First-principles data

r2SCAN + one-dimensional multiphonon theory with HSE06 coupling gives the Mo-vacancy pair (Mo(In)–V(In)) in cubic In2O3 (In sites: CN = 6 to O, d_avg = 2.19 Å, and CN = 6 to O, d_avg = 2.19 Å, M = 0 μB (q = +2), 1 μB (q = +1), metastable at q = +1) (remark: one charge is never the lowest (negative U); from an extrapolated curve; other routes probably dominate; such values missed their lab check badly, and real capture can be far faster) a direct multiphonon electron capture cross-section at room temperature, charge state +2 of 2.1e-19 cm².

HSE06 + one-dimensional multiphonon theory predicts that the P-P pair (P(C)–P(Si)) in 4H-SiC (hk configuration, C(h) and Si(k) sites, total magnetic moment 0 μ_B for q = +2 and 1 μ_B for q = +1) (remark: one charge is never the lowest (negative U); the pair isn't bound at some charges; from an extrapolated curve; near or past the s-wave limit, so it only shows fast capture; such values missed their lab check badly, and real capture can be far faster) has a direct multiphonon electron capture cross-section at room temperature, charge state +2 of 2.9e-13 cm², a direct multiphonon electron capture cross-section at 150 K, charge state +2 of 5.2e-13 cm², a direct multiphonon electron capture cross-section at 450 K, charge state +2 of 2.2e-13 cm², a C_n (300 K, direct multiphonon capture, defect charge q = +2 before capture) of 5.7e-06 cm³/s and an activation energy of the electron capture cross-section near 300 K, charge state +2 of -0.02 eV.

HISS + one-dimensional multiphonon theory with HSE06 coupling gives Te at the O position (Te(O)) in α-Al2O3 (space group No. 167) (N↑ − N↓ equivalent to 0 μB at q = 0 and 1 μB at q = -1) (remark: one charge is never the lowest (negative U); one vibration describes it poorly; from an extrapolated curve; such values missed their lab check badly, and real capture can be far faster) a direct multiphonon electron capture cross-section at room temperature, charge state 0 of 7.7e-23 cm².

r2SCAN + one-dimensional multiphonon theory with HSE06 coupling predicts that F on O's site next to interstitial H in α-quartz SiO2 (space group P3221) (net spin 1 μB at charge +1 and 0 μB at charge 0) (remark: one charge is never the lowest (negative U); one vibration describes it poorly; other routes probably dominate; such values missed their lab check badly, and real capture can be far faster) has a direct multiphonon electron capture cross-section at room temperature, charge state +1 of 6.8e-22 cm².